DFT results

Formula & Space group & Functional & Unit cell dimension a [Å] & Cell parameter along the b axis [Å] & Lattice constant c [Å] & Density ρ [g/cm^3] & ⟨dNN⟩ [Å] & Conventional unit cell angle β [°] \\
\hline
Y2ScZrP4 & P2/m, monoclinic & r²SCAN & 6.706 & 3.868 & 6.727 & 4.416 & 2.710 & 109.3 \\